Simulation summary

crystal & symmetry & functional & result & expt. \\
\hline
trigonal Al4 Ga2 O9 & P$\bar{3}$c1 & r2SCAN shifted to the HSE06 gap & RI (long-wavelength limit) 1.78; ion-clamped dielectric constant 3.16; optical constant n at 589 nm 1.79; Δn (long-wavelength limit) 0.018; refractive-index anisotropy at 589 nm 0.018; Abbe number (ν$_{d}$) 75 & - \\
Cs2TlCl5 & Pnma & r2SCAN+rVV10 shifted to the HSE06 gap & RI (long-wavelength limit) 1.82; ion-clamped dielectric constant 3.32; optical constant n at 589 nm 1.89; Δn (long-wavelength limit) 0.016; refractive-index anisotropy at 589 nm 0.017; Abbe number (ν$_{d}$) 15 & - \\
triclinic C$_{30}$H$_{18}$O$_{6}$ & P$\bar{1}$ & r2SCAN+rVV10 shifted to the HSE06 gap & RI (long-wavelength limit) 1.88; ion-clamped dielectric constant 3.55; optical constant n at 589 nm 1.99; Δn (long-wavelength limit) 0.321; refractive-index anisotropy at 589 nm 0.450; Abbe number (ν$_{d}$) 7.9 & - \\
microcline (KAlSi$_{3}$O$_{8}$) & - & r2SCAN shifted to the HSE06 gap & RI (long-wavelength limit) 1.51; ion-clamped dielectric constant 2.28; optical constant n at 589 nm 1.52; Δn (long-wavelength limit) 0.005; refractive-index anisotropy at 589 nm 0.005; Abbe number (ν$_{d}$) 84 & refractive index 1.53 (microcline, at 589 nm), size of the birefringence 0.008 (amazonite (feldspar), at 589 nm) \\
monoclinic Co1 Cs2 Na1 O4 & P2$_{1}$/m & r2SCAN+U shifted to the HSE06 gap & RI (long-wavelength limit) 1.91; ion-clamped dielectric constant 3.64; optical constant n at 589 nm 2.02; Δn (long-wavelength limit) 0.061; refractive-index anisotropy at 589 nm 0.078; Abbe number (ν$_{d}$) 8.0 & - \\
cubic S2 Zr1 & Fd$\bar{3}$m & r2SCAN shifted to the HSE06 gap & RI (long-wavelength limit) 2.84; ion-clamped dielectric constant 8.06; optical constant n at 589 nm 3.37; photon energy hν at the 1 per micron onset of direct absorption 1.39 eV; computed absorption onset relative to the band gap 0.14 eV; photon energy hν at the 10 per micron onset of direct absorption 2.37 eV & S2 Zr1 (P-3m1): refractive index 3.14 (in the basal plane), electronic permittivity 9.23 (in the basal plane, infrared reflectivity) \\
orthorhombic Cl1 I3 & Cmc2$_{1}$ & r2SCAN+rVV10 shifted to the HSE06 gap & RI (long-wavelength limit) 2.30; ion-clamped dielectric constant 5.29; optical constant n at 589 nm 2.65; Δn (long-wavelength limit) 1.077; refractive-index anisotropy at 589 nm 1.564; photon energy hν at the 1 per micron onset of direct absorption 2.59 eV & - \\
tetragonal Br2 Ce1 Cl4 Cs2 & I4/mmm & r2SCAN+rVV10 shifted to the HSE06 gap & RI (long-wavelength limit) 1.82; ion-clamped dielectric constant 3.32; optical constant n at 589 nm 1.89; Δn (long-wavelength limit) 0.055; refractive-index anisotropy at 589 nm 0.083; Abbe number (ν$_{d}$) 13 & - \\
monoclinic Cr1 N1 O5 Ta2 & Pc & r2SCAN+U shifted to the HSE06 gap & RI (long-wavelength limit) 2.36; ion-clamped dielectric constant 5.59; optical constant n at 589 nm 2.46; Δn (long-wavelength limit) 0.137; refractive-index anisotropy at 589 nm 0.152; Abbe number (ν$_{d}$) 19 & - \\
monoclinic Cl2 Np1 Se2 & C2/m & r2SCAN+rVV10 shifted to the HSE06 gap & RI (long-wavelength limit) 2.56; ion-clamped dielectric constant 6.54; optical constant n at 589 nm 2.36; Δn (long-wavelength limit) 0.184; refractive-index anisotropy at 589 nm 0.935; photon energy hν at the 1 per micron onset of direct absorption 1.33 eV & - \\
monoclinic Br6 Ce1 Rb3 & P2$_{1}$/c & r2SCAN+U shifted to the HSE06 gap & RI (long-wavelength limit) 1.57; ion-clamped dielectric constant 2.48; optical constant n at 589 nm 1.59; Δn (long-wavelength limit) 0.005; refractive-index anisotropy at 589 nm 0.006; Abbe number (ν$_{d}$) 52 & - \\
tetragonal Bi2 O4 Po1 Se1 & P4/mmm & r2SCAN shifted to the HSE06 gap with spin–orbit coupling & RI (long-wavelength limit) 3.30; ion-clamped dielectric constant 10.9; optical constant n at 589 nm 4.04; Δn (long-wavelength limit) 0.270; refractive-index anisotropy at 589 nm 0.367; photon energy hν at the 1 per micron onset of direct absorption 1.66 eV & - \\
GaPBr & R-3m & r2SCAN+rVV10 shifted to the HSE06 gap & RI (long-wavelength limit) 2.47; ion-clamped dielectric constant 6.10; optical constant n at 589 nm 2.66; Δn (long-wavelength limit) 0.149; refractive-index anisotropy at 589 nm 0.097; photon energy hν at the 1 per micron onset of direct absorption 2.62 eV & - \\
orthorhombic Cs1 Gd1 Mg1 Te3 & Cmcm & r2SCAN+rVV10 shifted to the HSE06 gap & RI (long-wavelength limit) 2.39; ion-clamped dielectric constant 5.73; optical constant n at 589 nm 2.62; Δn (long-wavelength limit) 0.124; refractive-index anisotropy at 589 nm 0.226; photon energy hν at the 1 per micron onset of direct absorption 2.65 eV & - \\
hexagonal Rb1 Sc1 Te2 & P6$_{3}$/mmc & r2SCAN+rVV10 shifted to the HSE06 gap & RI (long-wavelength limit) 2.61; ion-clamped dielectric constant 6.81; optical constant n at 589 nm 3.12; Δn (long-wavelength limit) 0.219; refractive-index anisotropy at 589 nm 0.559; photon energy hν at the 1 per micron onset of direct absorption 2.28 eV & - \\
Li4OsTcO6 & C2 & r2SCAN shifted to the HSE06 gap & RI (long-wavelength limit) 2.45; ion-clamped dielectric constant 6.02; optical constant n at 589 nm 2.57; Δn (long-wavelength limit) 0.695; refractive-index anisotropy at 589 nm 1.069; photon energy hν at the 1 per micron onset of direct absorption 1.94 eV & - \\
perovskite YGaO$_{3}$ & - & r2SCAN shifted to the HSE06 gap & RI (long-wavelength limit) 1.97; ion-clamped dielectric constant 3.89; optical constant n at 589 nm 2.00; Δn (long-wavelength limit) 0.029; refractive-index anisotropy at 589 nm 0.031; Abbe number (ν$_{d}$) 50 & - \\
orthorhombic Na2 S4 Si1 Sn1 & Pmn2$_{1}$ & r2SCAN+rVV10 shifted to the HSE06 gap & RI (long-wavelength limit) 2.33; ion-clamped dielectric constant 5.44; optical constant n at 589 nm 2.53; Δn (long-wavelength limit) 0.339; refractive-index anisotropy at 589 nm 0.556; Abbe number (ν$_{d}$) 7.2 & - \\
orthorhombic Ag3 Co1 F6 & Immm & r2SCAN+U shifted to the HSE06 gap & RI (long-wavelength limit) 1.85; ion-clamped dielectric constant 3.43; optical constant n at 589 nm 1.94; Δn (long-wavelength limit) 0.031; refractive-index anisotropy at 589 nm 0.046; Abbe number (ν$_{d}$) 12 & - \\
triclinic As1 Bi1 Mg1 O5 & P$\bar{1}$ & r2SCAN shifted to the HSE06 gap & RI (long-wavelength limit) 1.95; ion-clamped dielectric constant 3.79; optical constant n at 589 nm 1.99; Δn (long-wavelength limit) 0.072; refractive-index anisotropy at 589 nm 0.078; Abbe number (ν$_{d}$) 31 & - \\
monoclinic Ge1 Mg1 O5 Sn1 & C2/c & r2SCAN shifted to the HSE06 gap & RI (long-wavelength limit) 1.81; ion-clamped dielectric constant 3.26; optical constant n at 589 nm 1.83; Δn (long-wavelength limit) 0.015; refractive-index anisotropy at 589 nm 0.014; Abbe number (ν$_{d}$) 42 & - \\
triclinic Cl3 Cu1 Na1 & P$\bar{1}$ & r2SCAN+rVV10 shifted to the HSE06 gap & RI (long-wavelength limit) 1.80; ion-clamped dielectric constant 3.25; optical constant n at 589 nm 1.88; Δn (long-wavelength limit) 0.292; refractive-index anisotropy at 589 nm 0.396; Abbe number (ν$_{d}$) 10 & - \\
Sr4BiI5 & C2/m & r2SCAN+rVV10 shifted to the HSE06 gap & RI (long-wavelength limit) 2.11; ion-clamped dielectric constant 4.45; optical constant n at 589 nm 2.32; Δn (long-wavelength limit) 0.043; refractive-index anisotropy at 589 nm 0.204; photon energy hν at the 1 per micron onset of direct absorption 2.03 eV & - \\
V6O11F & P1 & r2SCAN+U shifted to the HSE06 gap & RI (long-wavelength limit) 2.70; ion-clamped dielectric constant 7.32; optical constant n at 589 nm 3.00; Δn (long-wavelength limit) 0.207; refractive-index anisotropy at 589 nm 0.545; photon energy hν at the 1 per micron onset of direct absorption 1.73 eV & - \\
tetragonal Ba1 Cs2 O4 Sn1 & I$\bar{4}$ & r2SCAN+rVV10 shifted to the HSE06 gap & RI (long-wavelength limit) 1.77; ion-clamped dielectric constant 3.14; optical constant n at 589 nm 1.81; Δn (long-wavelength limit) 0.042; refractive-index anisotropy at 589 nm 0.045; Abbe number (ν$_{d}$) 33 & - \\
orthorhombic Eu1 K2 O15 Ta5 & Pbam & r2SCAN shifted to the HSE06 gap & RI (long-wavelength limit) 2.04; ion-clamped dielectric constant 4.18; optical constant n at 589 nm 2.12; Δn (long-wavelength limit) 0.036; refractive-index anisotropy at 589 nm 0.055; photon energy hν at the 1 per micron onset of direct absorption 2.48 eV & - \\
triclinic F1 In1 O3 Se1 & P$\bar{1}$ & r2SCAN shifted to the HSE06 gap & RI (long-wavelength limit) 1.80; ion-clamped dielectric constant 3.22; optical constant n at 589 nm 1.83; Δn (long-wavelength limit) 0.152; refractive-index anisotropy at 589 nm 0.162; Abbe number (ν$_{d}$) 38 & - \\
C4H5AgN2 & P21/c & r2SCAN+rVV10 shifted to the HSE06 gap & RI (long-wavelength limit) 1.85; ion-clamped dielectric constant 3.42; optical constant n at 589 nm 1.89; Δn (long-wavelength limit) 0.183; refractive-index anisotropy at 589 nm 0.193; Abbe number (ν$_{d}$) 28 & - \\
monoclinic Ag1 Na3 Te6 U2 & C2/m & r2SCAN+rVV10 shifted to the HSE06 gap & RI (long-wavelength limit) 3.02; ion-clamped dielectric constant 9.10; optical constant n at 589 nm 2.58; Δn (long-wavelength limit) 0.893; refractive-index anisotropy at 589 nm 1.002; photon energy hν at the 1 per micron onset of direct absorption 1.49 eV & - \\
orthorhombic Al2 S3 & Fddd & r2SCAN shifted to the HSE06 gap & RI (long-wavelength limit) 2.47; ion-clamped dielectric constant 6.08; optical constant n at 589 nm 2.57; Δn (long-wavelength limit) 0.027; refractive-index anisotropy at 589 nm 0.031; photon energy hν at the 1 per micron onset of direct absorption 3.34 eV & - \\
tetragonal Cd2 Ga1 O4 Rb1 & I$\bar{4}$2m & r2SCAN shifted to the HSE06 gap & RI (long-wavelength limit) 1.96; ion-clamped dielectric constant 3.83; optical constant n at 589 nm 2.07; Δn (long-wavelength limit) 0.075; refractive-index anisotropy at 589 nm 0.051; photon energy hν at the 1 per micron onset of direct absorption 2.44 eV & - \\
hexagonal Al2 Bi2 Cl8 Cu2 S3 & P6$_{3}$/m & r2SCAN+rVV10 shifted to the HSE06 gap & RI (long-wavelength limit) 2.20; ion-clamped dielectric constant 4.84; optical constant n at 589 nm 2.37; Δn (long-wavelength limit) 0.160; refractive-index anisotropy at 589 nm 0.273; photon energy hν at the 1 per micron onset of direct absorption 2.61 eV & - \\